Simulation summary

Task: estimate the DFT-LDA result for hexagonal cesium thallium magnesium chloride (CsTlMg2Cl6) (space group P-6m2, #187).
Answer: hole mass (harmonic mean over directions) 1.625 m_e

Task: estimate the DFT (PBEsol) result for a neutral Sn-on-Li antisite (site 1 of 6) in Li7Sn2 (space group Cmmm) (36-atom cell).
Answer: density of states within about 0.4 eV of the Fermi level 0.245 states/eV per atom

Q: What does rev-vdW-DF2 give for a neutral Va_Be center in α-beryllium dibromide (supercell of 30 atoms)?
A: The calculated widest gap near the Fermi level is 3.565 eV and the calculated gap between filled and empty levels is 0.871 eV.

Task: estimate the DFT (PBE) result for tetragonal TaTiPN (space group I-4m2, #119) (remark: doubtful: it includes the strain energy of another functional's geometry).
Answer: energy of formation -0.80 eV/atom

Q: What does DFT (PBEsol) give for a two-dimensional (2D) nanosheet of WMo2S4Se2?
A: The electron affinity is 3.92 eV.

Q: What does DFT-LDA give for a sheet of WMoS3Se (space group Pm) (2 layers) (remark: doubtful)?
A: The electron affinity is 4.86 eV.

Task: estimate the HSE06@PBE result for a neutral O vacancy (site 1 of 2) in HfZrGe2O8 (space group I-4) (24-atom cell).
Answer: calculated widest gap near the Fermi level 4.080 eV and calculated gap between filled and empty levels 4.080 eV

Task: estimate the DFT-LDA result for the (100) surface of TiSi (space group Cmmm) (14.5 Å film) (remark: doubtful: the k-mesh, or the interpolation on it, may be too coarse).
Answer: density of states within about 0.2 eV of the Fermi level 0.714 states/eV per atom

Q: What does PET-OMat-S (machine-learned potential) give for an Au_Pb center in α-plumbous fluoride (space group Pnma, #62) (sublattice concentration 1/8)?
A: The substitution energy is 5.00 eV.

Task: estimate the PBE+D3(BJ) result for CdZnO2 (space group P-4m2).
Answer: volume 14.2 Å³/atom

Q: What does WC give for a film with its surfaces parallel to the (0001) planes of tantalum digermanide (approximately 9 Å thick, with Al on the outermost Ge sites)?
A: The work function is 4.35 eV.

Task: estimate the r2SCAN+rVV10 result for a (010)-oriented surface of orthorhombic indium gallium antimonide (In2GaSb3) (space group Imm2, #44) (film 6.8 angstroms in thickness) (remark: doubtful: it includes the strain energy of another functional's geometry).
Answer: surface energy 0.61 J/m2

Task: estimate the r2SCAN+rVV10 result for a neutral Li interstitial in HfNCl (space group R-3m) (under +1.6% of biaxial strain in the (0001) plane (on the ordered crystal's own axes), 24-atom cell, from the pure elements) (remark: doubtful: it includes the strain energy of another functional's geometry).
Answer: defect formation energy -0.79 eV

Task: estimate the DFT (PBE) result for tetragonal RuCoGaAl intermetallic (space group P4mm, #99).
Answer: volume 12.8 Å³/atom

Task: estimate the DFT (PBE) result for FeB-type manganese monoboride(001) (film 8.2 angstroms in thickness).
Answer: mean distance to the nearest neighbour 1.935 Å, distance between the film's outermost nuclei 7.002 Å and shortest distance between two atoms 1.697 Å

Q: What does PET-MAD-S 1.6 (machine-learned potential) give for a Sb_Zr center in trigonal WZrSeTe3 (space group P3m1, #156) (sublattice concentration 1/4) (remark: doubtful: it includes the strain energy of another functional's geometry)?
A: The substitution energy is 3.90 eV.

Q: What does DFT (PBE) give for orthorhombic Cu3NbSe2S2 (space group Cmm2, #35)?
A: The static permittivity is 7.2.

Task: estimate the HSE06@PBE result for a neutral Va_Si center in rhombohedral Zr3Si3N8 (space group R3, #146) (supercell of 28 atoms).
Answer: calculated gap between filled and empty levels 1.642 eV

Task: estimate the PET-OMat-S (machine-learned potential) result for rhombohedral PbSnSTe (space group R3m, #160) (remark: doubtful: the cell is unstable against strain in DFT).
Answer: bulk modulus 34 GPa

Q: What does DFT (PBEsol) give for a (0001)-oriented surface of trigonal MnCo2 intermetallic (space group P-3m1, #164) (film 17.9 angstroms in thickness) (remark: doubtful)?
A: The surface energy is 2.56 J/m2.

Q: What does DFT (PBEsol) give for rhombohedral copper indium oxide(11-20) (space group R3m, #160) (film 3.4 angstroms in thickness)?
A: The mean distance to the nearest neighbour is 1.934 Å, the distance between the film's outermost nuclei is 2.138 Å and the shortest distance between two atoms is 1.846 Å.

Q: What does DFT (PBE) give for orthorhombic titanium monoboride(001) (space group Pnma, #62) (film 6.8 angstroms in thickness)?
A: The density of states within about 0.2 eV of the Fermi level is 0.819 states/eV per atom.

Task: estimate the rSCAN result for trigonal molybdenum monophosphide (space group P3m1, #156) (biaxially strained by -0.8% in the (0001) plane).
Answer: density of states within about 0.4 eV of the Fermi level 0.368 states/eV per atom

Task: estimate the rVV10 result for a two-dimensional (2D) nanosheet of tetragonal LiSbO2 (space group P4mm, #99) (2 monolayers).
Answer: mean electron mass 0.36 m_e

Task: estimate the r2SCAN meta-GGA result for TaNbAsP (space group Imm2).
Answer: density of states within about 0.2 eV of the Fermi level 0.158 states/eV per atom

Task: estimate the DFT (PBEsol) result for a Ge_Bi center in cubic sodium bismuth selenide (Na3BiSe4) (space group I-43m, #217) (sublattice concentration 1/4).
Answer: calculated widest gap near the Fermi level 1.036 eV and calculated gap between filled and empty levels 0.000 eV

Q: What does SevenNet-0 (machine-learned potential) give for a (10-10)-oriented surface of rhombohedral PdAu intermetallic (space group R-3m, #166) (film 5.7 angstroms in thickness)?
A: The surface energy is 1.23 J/m2.

Q: What does DFT (PBEsol) give for a neutral Li interstitial in Mg2AlInP2O10 (space group P21) (32-atom cell)?
A: The largest shift of a host atom is 0.678 Å.

Q: What does DFT (PBE) give for pyrite-type rhodium diselenide(001) (space group Pa-3, #205) (film 6.1 angstroms in thickness)?
A: The work function is 4.80 eV.

Q: What does DFT (PBE) give for the (100) surface of LaScTe (space group P4/nmm) (4.4 Å film)?
A: The mean distance to the nearest neighbour is 3.127 Å, the distance between the film's outermost nuclei is 2.574 Å and the shortest distance between two atoms is 3.041 Å.

Task: estimate the DFT (PBE) result for a neutral N-on-Ge antisite in Ge3Si3N8 (space group P-6) (28-atom cell).
Answer: net spin moment of the cell 1 μB and largest spin moment on one atom 0.278 μB

Task: estimate the PET-OMat-S (machine-learned potential) result for the (11-20) surface of Ru2PtNi (space group P3m1) (5.4 Å film).
Answer: surface energy 2.57 J/m2